{"formula": "Fe4ZnGa", "sg": "C2/m", "case": "(100) surface, 7.0 Å film", "xc": "PBEsol+DMFT", "quasiparticle mass enhancement 1/Z": 2.629}